Calculated properties

Crystal; Symmetry; Case; Theory; Remark; Result
RhAl (rhodium aluminide); Pm-3m; vacancy-assisted Co migration, on Rh's site, paired with a vacancy of Rh, rich limits set by the pure elements or spontaneous vacancies, ignoring other compounds; PBEsol on r2SCAN geometries; "the same calculation in r2SCAN missed its lab check; an upper bound; diffusion in real samples may be far faster"; "Q with thermal equilibrium vacancies (Rh-rich limit) 5.43 eV; Q with thermal equilibrium vacancies (Al-rich limit) 3.49 eV"
(001) TiO2/GeO2 SL (anatase); -; 2 and 1 cation planes in turn, stress-free, space group C2/c, the ideal anatase cell's axes a ≤ b; GGA-PBEsol; the same calculation in r2SCAN+rVV10 missed its lab check; "wavenumber of the soft transverse optical phonon polarised along a 280 cm-1; polar soft-mode frequency ω_SM along b 280 cm-1; ω_soft (E ∥ c) 426 cm-1; ratio of the soft-mode dielectric strength to the ionic permittivity along a 0.13; ratio of the soft-mode dielectric strength to the ionic permittivity along b 0.13; proportion of the ionic dielectric response along c arising from the soft phonon 0.94"
CH4 on a fluorinated bixbyite Y2O3(111) slab with 9.3 surface F per nm²; -; coverage 0.52 per nm², intact; r2SCAN+rVV10; one of several forms of this termination; "shortest C-Y bond length between adsorbate and surface 3.26 Å; largest change in C–H bond distance upon adsorption 0.005 Å"
O vacancy with added H near the SiO2/Si(001) interface; -; 0.5 Å into the amorphous SiO2 from interface 1; r2SCAN meta-GGA; "one site in one model; not checked against measurements"; passivation reaction energy referenced to molecular H2 (E_F at Si mid-gap, negative = exothermic) 0.76 eV
bare AlN(10-10) surface; -; ordered monolayer of the thiol C11H24OS (R-SH → RS* + H*, R = 11-hydroxyundecyl, H* on a surface anion), 3.24 molecules per nm², 1 per cell; rev-vdW-DF2; this kind of calculation missed its lab check; film thickness from the topmost atom of the uncoated substrate to the topmost atom of the monolayer, ignoring hydrogen 10.8 Å
lone F ad-atom on W(211); -; -; r2SCAN+rVV10; "not checked against measurements; the program warned about an electronic state; the slab's magnetism may be an artefact"; adatom binding energy relative to the free atom (negative = bound) -5.956 eV
the reaction SiH3SiH2SiH2* → SiH2SiH2* + SiH3* on Mo/Si-terminated tetragonal MoSi2(110); -; -; harmonic transition-state theory on rev-vdW-DF2; "this method missed its lab check on barriers; a bond is so stretched that an adsorbate may be little more than its pieces"; "log10 of the forward rate coefficient in s⁻¹ at 200 °C 8.3; log10 of the forward rate coefficient in s⁻¹ at 300 °C 9.1; log10 of the forward rate coefficient in s⁻¹ at 400 °C 9.7"
otherwise clean (11-20)-oriented InN surface; -; reaction H* + H* → H2(g) (recombinative desorption) at two bonded surface atoms (In-H and N-H), 1.40 nm² cell; HSE06-D3(BJ)//r2SCAN+rVV10; not checked against measurements; "ΔE_rxn (separated products) 1.52 eV; ΔE_r to the adsorbed product state, prior to desorption 1.37 eV; desorption energy of the volatile product 0.15 eV"
reaction CH2C(C)CH* → CH2CC* + CH* on Al-terminated RuAl(100) precovered with 1.9 tmm per nm²; -; 1.07 nm² cell, tmm: trimethylenemethane; harmonic transition-state theory on rev-vdW-DF2; "this method missed its lab check on clean surfaces' barriers; the barrier may be far too high, as the path may not begin at the reactant's lowest pose"; "log10 of the forward rate coefficient in s⁻¹ at 200 °C -0.8; log10 of the forward rate coefficient in s⁻¹ at 300 °C 1.7; log10 of the site-normalized backward rate constant in s⁻¹ at unit coverages, 300 °C 2.7"
amorphous phase of GeS2; -; one H2O molecule, at one cell's bottleneck, centred 1.6 Å from the nearest atom of the undisturbed glass, closest contact H to S 2.27 Å; r2SCAN+rVV10; "a learned potential made the glass; a lower path may be missing"; "hop length d over the migration barrier 5.9 Å; max net atomic shift over the hop (glass atoms only) 0.2 Å; diffusion barrier of that individual hop from its less stable site, with coarser settings 0.39 eV; migration energy E_m for that individual jump from its deeper side, computed with coarser settings 0.47 eV"
ordered In0.25Al0.75As; P-43m; Ir_Al center, an ordered alloy; HSE06 hybrid DFT; "spin-orbit coupling matters here, and is left out; less sure for a partly filled d or f shell"; "E(0/+) - E_VBM 0.64 eV; E_CBM - E(0/+) 1.51 eV; E(-/0) - E_VBM 1.42 eV; E_CBM - E(-/0) 0.73 eV; E(2-/-) - E_VBM 1.82 eV; E_CBM - E(2-/-) 0.33 eV"
reaction Al(iPr-amd)(CH3)2* → Al(iPr-amd)(CH3)* + CH3* on Al/Cu-terminated η2-CuAl(001) (axes b < c < a); -; iPr-amd: N,N'-diisopropylacetamidinate; r2SCAN+rVV10//rev-vdW-DF2; this method puts whole depositions too far uphill; reaction energy relative to isolated adsorbed species, without coadsorbate interactions -1.00 eV
alpha-quartz silica; P3221; V_O–Ge_Si complex, net spin 1 μB at charge -1 and 0 μB at charge -2; DD-r2SCAN; the same atoms are lower as another defect; "E(2-/-) - E_VBM 9.32 eV; E_CBM - E(2-/-) 1.26 eV"
HfO2 (hafnia); Pca21; Mg_Hf–C_O complex, charge +2, at a 3-fold site of O, C1 symmetry, local vibrational mode: the 3rd highest of 3; RPBE at r2SCAN's lattice; "its lab check passed, but had no case like this; may lie within the host's longitudinal optical band"; mode frequency (harmonic) 786 cm-1
non-crystalline InGaZnO4 formed by cooling at 3 kelvin per picosecond; -; "O atom (bonded to 1 Ga and 2 Zn; 3.75 Å from the defect) at an O vacancy (charge +2; the missing O was bonded to 1 In and 1 Ga; nearest metals In at 2.3 Å, Zn at 2.9 Å, Ga at 3.1 Å, In at 3.2 Å and In at 3.3 Å)"; r2SCAN meta-GGA; "such values missed their lab check; a learned potential made the glass; includes a lasting rearrangement of the glass"; "¹⁷O quadrupolar coupling constant C_Q 5.71 MHz; EFG asymmetry parameter η 0.27"
CH3CH(CH3)OH* → CH3CH(CH3)O* + H* on Ru(0001) precovered with 1.3 dmbd nm⁻²; -; 1.59 nm² cell, dmbd: 2,3-dimethylbutadiene; optB88-vdW//rev-vdW-DF2; the same calculation in rev-vdW-DF2 missed its lab check on clean surfaces' barriers; forward barrier E_a,fwd, referenced to the adsorbed reactant 0.46 eV
bond-breaking step Ir(CH2CHCH2)3* → Ir(CH2CHCH2)2(CH2CHCH)* + hydrogen adatom on iridium (111) with a preadsorbed CO density of 5.6 nm⁻²; -; 1.61 nm² cell; harmonic transition-state theory on optB88-vdW//rev-vdW-DF2; "the same calculation in rev-vdW-DF2 missed its lab check on clean surfaces' barriers; the barrier may be too high, as the path starts above the reactants' lowest state; any barrier to entering the layer is left out; may be too fast, as any rise to the separated fragments isn't counted"; log10 of the reactive sticking probability at 300 °C, assuming no blocking by the layer -0.3
single layer of NbOI2-type NbOI2; -; at -2% strain along the halogen-bridged axis with the other axis held, relaxed from a polar start; GGA-PBEsol; the same calculation in r2SCAN+rVV10 missed its lab check; polar displacement of the metal atoms along the metal–oxygen chains 0.044 Å
a-HfO2 on a-InGaZn4O7; -; "Ga atom (bonded to 4 O at 1.82 to 1.93 Å; 2.8 Å from the defect's centre; 0.8 Å into the amorphous InGaZn4O7 from the interface) at an O vacancy (charge +2; 0.6 Å into the amorphous InGaZn4O7 from the interface) in a stack"; HSE06 ΔSCF; "atoms' shifts narrowly missed their lab check; one small model of the interface; includes a wider rearrangement of the stack"; Ga 2p BE shift vs. the same atom without the defect 0.19 eV
Al2O3 (amorphous, 7.2 surface OH per nm²); -; C atom (bonded to 2 H, C and Si) of intact adsorbed (3-aminopropyl)triethoxysilane, coverage 0.45 per nm²; r2SCAN ΔSCF on r2SCAN+rVV10 geometries; "its lab check passed, but had no case like this; one small patch, and a learned potential made the glass; the surface is metastable, as it has a lower form"; E_B(C 1s) (adsorbate-free surface E_vac = 0, calibrated to one experimental line) 289.52 eV
substrate-free HfO2 film with a thickness of 6 cation layers, cut parallel to the (001) plane of the polar Pca21 crystal; -; polar axis c, 1×2 cell, with 2 × (OH⁻ added on the positive face and H⁺ added on the negative face), doped with 1 Ta for Hf and 1 N for O per 52 Å² cell, dopants in the outermost cation layer at the polarization's negative face; r2SCAN+rVV10; not checked against measurements; "average bond-vector change from doping in cation layer 1, counting from the positively polarized face 0.00 Å; average bond-vector change from doping in cation layer 2, counting from the positively polarized face 0.00 Å; average bond-vector change from doping in cation layer 3, counting from the positively polarized face 0.00 Å; average bond-vector change from doping in cation layer 4, counting from the positively polarized face 0.01 Å; average bond-vector change from doping in cation layer 5, counting from the positively polarized face 0.05 Å; average bond-vector change from doping in cation layer 6, counting from the positively polarized face 0.12 Å"
amorphous InGaZnO_x (In/Ga/Zn molar ratio 10/1/1); -; "O atom (bonded to 3 In and 1 Ga; 3.34 Å from the defect) at interstitial H (charge +1; as a hydroxyl; nearest metals In at 2.7 Å, In at 2.7 Å, In at 2.7 Å, In at 3.2 Å and In at 3.2 Å)"; r2SCAN meta-GGA; "such values missed their lab check; a learned potential made the glass; the structure isn't a minimum in HSE06"; "¹⁷O quadrupolar coupling constant C_Q -2.81 MHz; EFG asymmetry parameter η 0.17"
H loss from SiH3Cl* to form SiH2Cl* and H* on the Si-terminated (111) facet of C54-type TiSi2 already bearing 5.9 I adatoms per nm²; -; 1.36 nm² cell; harmonic transition-state theory on RPBE//rev-vdW-DF2; "the layer has a lower arrangement that the search missed; the saddle has no imaginary mode on a rigid slab; the surface itself rearranges; the layer rearranges into a higher form than its reference, and a lower one may exist; the reactant is unbound in this method, so this means little"; "log10 of the forward rate coefficient in s⁻¹ at 200 °C 1.0; log10 of the forward rate coefficient in s⁻¹ at 300 °C 2.7; log10 of the forward rate coefficient in s⁻¹ at 400 °C 3.9"
MoP (molybdenum phosphide); P-6m2; Ge_i center; RPBE on r2SCAN geometries; "not checked against measurements; it pushes an atom of P off its site"; solution energy of Ge relative to bulk Ge 5.61 eV